{"formula": "ordered TlIn0.25Ga0.75Se2", "sg": "P-42m", "xc": "r²SCAN", "D_calc [g/cc]": 6.751, "average nearest-neighbour interatomic distance [Å]": 2.665, "lattice parameter a [Å]": 8.149, "lattice parameter c [Å]": 6.569, "average distance d_avg from In to the 4 nearest atoms [Å]": 2.603, "average distance d_avg from Ga to the 4 nearest atoms [Å]": 2.447}
{"formula": "YCo5", "sg": "P6/mmm", "xc": "GGA-PBEsol", "D_calc [g/cc]": 8.084, "average nearest-neighbour interatomic distance [Å]": 2.461, "lattice parameter a [Å]": 4.833, "lattice parameter c [Å]": 3.894, "average distance d_avg from Co to the 6 nearest atoms [Å]": 2.400, "lab value": "density 7.69 g/cm³ (approximate), a = 4.941, c = 3.971 Å"}
{"formula": "α-quartz GeO2", "sg": "P3121", "xc": "GGA-PBEsol", "D_calc [g/cc]": 4.251, "average nearest-neighbour interatomic distance [Å]": 1.752, "lattice parameter a [Å]": 4.987, "lattice parameter c [Å]": 5.691, "average distance d_avg from Ge to the 4 nearest atoms [Å]": 1.755, "lab value": "density 4.228 g/cm³ (hexagonal, α-quartz type), a = 4.987, c = 5.652 Å (α-quartz type, 299 K)"}
{"formula": "Sn2SiGe3", "sg": "Cmc2_1", "xc": "GGA-PBE", "D_calc [g/cc]": 4.972, "average nearest-neighbour interatomic distance [Å]": 2.510, "lattice parameter a [Å]": 12.68, "cell parameter along the b axis [Å]": 7.323, "lattice parameter c [Å]": 6.956, "average distance d_avg from Si to the 4 nearest atoms [Å]": 2.434}
{"formula": "Mg2CdZnTeSO2", "sg": "Pm", "xc": "r²SCAN", "D_calc [g/cc]": 4.590, "average nearest-neighbour interatomic distance [Å]": 2.154, "lattice parameter a [Å]": 6.122, "cell parameter along the b axis [Å]": 3.886, "lattice parameter c [Å]": 6.359, "β (conventional cell) [degrees]": 91.00}
{"formula": "LuInScAlO6", "sg": "R3", "xc": "GGA-PBEsol", "D_calc [g/cc]": 6.628, "average nearest-neighbour interatomic distance [Å]": 1.996, "lattice parameter a [Å]": 5.340, "lattice parameter c [Å]": 13.93, "average distance d_avg from Lu to the 6 nearest atoms [Å]": 2.224, "average distance d_avg from In to the 6 nearest atoms [Å]": 2.188}
{"formula": "In2GaAl3N6", "sg": "P31m", "xc": "r²SCAN", "D_calc [g/cc]": 5.267, "average nearest-neighbour interatomic distance [Å]": 1.936, "lattice parameter a [Å]": 5.642, "lattice parameter c [Å]": 5.309, "average distance d_avg from Ga to the 4 nearest atoms [Å]": 1.927, "average distance d_avg from In to the 4 nearest atoms [Å]": 2.121}
{"formula": "Ge6Se7S5", "sg": "P1", "xc": "GGA-PBEsol", "D_calc [g/cc]": 3.823, "average nearest-neighbour interatomic distance [Å]": 2.287, "lattice parameter a [Å]": 6.965, "cell parameter along the b axis [Å]": 7.121, "lattice parameter c [Å]": 12.03, "average distance d_avg from Se to the 2 nearest atoms [Å]": 2.370}